Calculated properties

When a (110) slab of Cu1 Ga1 Y2 (Fm-3m, No. 225) (slab thickness = 9.9 Å) is calculated with r²SCAN, the workfunction is 3.50 eV.

When Au(Cu) (next to 7 Cu, 2 Ni and 3 Zn) in Cu7 Ni1 Zn4 (P-1, No. 2) (1 out of 14) is calculated with r2SCAN+rVV10, the density of states N(E) averaged over approximately EF ± 0.4 eV is 0.327 states/eV per atom.

When the (101) surface of MgZr3Co2 (P4/mmm) (8.8 Å film) is calculated with HSE, the net magnetic moment μ is 0.24 μB per atom.

We ran SevenNet-l3i5 (machine-learned potential) on P substituting for Si (site 2 of 4) in SnSi4 (C2/c) (1 in 24) and found that its substitution energy is -0.10 eV.